formula, symmetry, case, method, remark, result
titanium molybdenum selenide TiMoSe4, No. 187, +2.25% shear deformation between [0001] and [11-20], rev-vdW-DF2, doubtful, density of states N(E) averaged over approximately EF ± 0.2 eV 0.223 states/eV per atom
Pd-Cu-Au-Sn compound PdCuAuSn, No. 25, -1.2% isotropic strain within the (100) plane, PBEsol, -, density of states N(E) averaged over approximately EF ± 0.2 eV 0.356 states/eV per atom; strain energy 2.609 meV/atom; ⟨σ∥⟩ (tension positive) -2.027 GPa
ZrN, P63/mmc, -1.5% biaxial strain in the (0001) plane, PBE, -, density of states N(E) averaged over approximately EF ± 0.2 eV 0.287 states/eV per atom; strain energy 10.14 meV/atom; ⟨σ∥⟩ (tension positive) -8.661 GPa
A15 V3Si, No. 223, -, r2SCAN, -, density of states N(E) averaged over approximately EF ± 0.2 eV 1.423 states/eV per atom
VNbCN, No. 156, +3% isotropic strain within the (0001) plane, PBEsol, -, density of states N(E) averaged over approximately EF ± 0.2 eV 0.609 states/eV per atom; average electron speed at the Fermi level 3.461 10⁵ m/s; strain energy 34.24 meV/atom; ⟨σ∥⟩ (tension positive) 17.95 GPa
hafnium zirconium carbide Hf2Zr3C5, No. 166, uniaxial [1-100] strain of -1.5%, PBEsol, -, density of states N(E) averaged over approximately EF ± 0.2 eV 0.148 states/eV per atom; strain energy 3.833 meV/atom; uniaxial normal stress (compression negative) -6.421 GPa
hafnium zirconium nitride HfZrN2, No. 187, -, SCAN, -, density of states N(E) averaged over approximately EF ± 0.2 eV 0.254 states/eV per atom
Co-Pt-Mn compound Co3Pt2Mn, No. 123, -, LAK, -, density of states N(E) averaged over approximately EF ± 0.2 eV 0.700 states/eV per atom; near-EF spin polarization -46.60 %; largest single-site spin moment (m_max) 3.148 μ_B
tungsten phosphide WP, No. 187, -, LDA, -, density of states N(E) averaged over approximately EF ± 0.2 eV 0.372 states/eV per atom; average electron speed at the Fermi level 6.962 10⁵ m/s
Sb2RuAlO6, No. 12, P = 3 GPa, PBEsol, -, density of states N(E) averaged over approximately EF ± 0.2 eV 0.346 states/eV per atom; near-EF spin polarization -17.95 %
Fe-Ir-Mn compound FeIrMn2, No. 225, uniaxial [001] strain of +1%, MS2, -, density of states N(E) averaged over approximately EF ± 0.2 eV 0.599 states/eV per atom; average electron speed at the Fermi level 3.852 10⁵ m/s; near-EF spin polarization 83.90 %; largest single-site spin moment (m_max) 3.248 μ_B
calcium palladium phosphide CaPd2P2, No. 139, -, AM05, -, density of states N(E) averaged over approximately EF ± 0.2 eV 0.352 states/eV per atom
tungsten carbide WC, No. 63, uniaxial [100] strain of -1.2%, PBEsol, -, density of states N(E) averaged over approximately EF ± 0.2 eV 0.429 states/eV per atom; average electron speed at the Fermi level 7.115 10⁵ m/s; strain energy 2.869 meV/atom; uniaxial normal stress (compression negative) -6.434 GPa
Co-Ag-Cu-Al compound CoAgCu2Al6, No. 156, +2.25% shear deformation between [1-100] and [11-20], WC, -, density of states N(E) averaged over approximately EF ± 0.2 eV 0.201 states/eV per atom
Ti2TaNi2PdGe3, Amm2, -, WC, "doubtful: the average over energy may be far from the value at the Fermi level itself, and can even change the other way", density of states N(E) averaged over approximately EF ± 0.2 eV 0.529 states/eV per atom
Cu-In compound CuIn2, No. 38, P = 1.5 GPa, PBEsol, -, density of states N(E) averaged over approximately EF ± 0.2 eV 0.381 states/eV per atom
Sc-In compound Sc2In, No. 194, -3.6% isotropic strain within the (10-10) plane, r2SCAN, -, density of states N(E) averaged over approximately EF ± 0.2 eV 1.194 states/eV per atom; strain energy 26.07 meV/atom; ⟨σ∥⟩ (tension positive) -5.266 GPa
ZrTaSe4, P-3m1, on the lattice of ZrPtSe4, PBE+D3(BJ), -, density of states N(E) averaged over approximately EF ± 0.2 eV 0.505 states/eV per atom; direction-averaged Drude plasma frequency 3.147 eV; in-plane Drude plasma frequency 3.805 eV; c-axis Drude plasma frequency 0.872 eV; mean ρ0 × λ over crystal directions 19.28 10⁻¹⁶ Ω m²; in-plane ρ0 × λ (⊥ c) 13.23 10⁻¹⁶ Ω m²
Nb2AsP, No. 44, -2.25% isotropic strain within the (001) plane, PBE, -, density of states N(E) averaged over approximately EF ± 0.2 eV 0.201 states/eV per atom; strain energy 18.09 meV/atom; ⟨σ∥⟩ (tension positive) -7.579 GPa
dhcp Al, -, input structure in space group P63/mmc, r2SCAN, -, density of states N(E) averaged over approximately EF ± 0.2 eV 0.363 states/eV per atom; energy relative to fcc 17.79 meV/atom
ScNbSe4, P-6m2, -2.4% biaxial strain in the (0001) plane, PBE+D3(BJ), -, density of states N(E) averaged over approximately EF ± 0.2 eV 0.924 states/eV per atom; ⟨σ∥⟩ (tension positive) -3.460 GPa
Ce-Zr-Ni compound CeZrNi4, No. 216, uniaxial [111] strain of +3%, LDA, -, density of states N(E) averaged over approximately EF ± 0.2 eV 1.506 states/eV per atom; strain energy 6.759 meV/atom; uniaxial normal stress (compression negative) 5.268 GPa
In, I4/mmm, -, r2SCAN, -, density of states N(E) averaged over approximately EF ± 0.2 eV 0.423 states/eV per atom; average electron speed at the Fermi level 15.75 10⁵ m/s
Co-Mg compound CoMg2, No. 164, -, LDA, -, density of states N(E) averaged over approximately EF ± 0.2 eV 1.012 states/eV per atom; average electron speed at the Fermi level 2.815 10⁵ m/s; near-EF spin polarization -61.06 %; largest single-site spin moment (m_max) 1.288 μ_B